Formula & Space group & Method & Remark & Result \\
\hline
orthorhombic HfWO$_{4}$ & Cmmm, #65 & r2SCAN+U & without LO-TO splitting & highest phonon wavenumber at q = 0 (without LO–TO splitting) 1056 1/cm \\
tetragonal Ti$_{2}$NiRuSb$_{2}$ & I$\bar{4}$2d, #122 & r²SCAN & signs depend on the cell's orientation & 63 component of the linear electro-optic tensor r 1.28 pm/V; 41 component of the linear electro-optic tensor r 1.15 pm/V \\
Sr2PbO4 & Pbam & r²SCAN & - & average second-order on-site IFC of Sr atoms 134 N/m; average second-order on-site IFC of Pb atoms 299 N/m; average second-order on-site IFC of O atoms 126 N/m \\
CsTbCdSe3 & Cmcm & r2SCAN and r2SCAN+rVV10 & - & high-frequency relative permittivity 5.14; ionic permittivity 6.27; refr. index 2.27; optical anisotropy Δn 0.325; below-gap reflectance 0.150; optical polarizability 25.8 Å³ per formula unit \\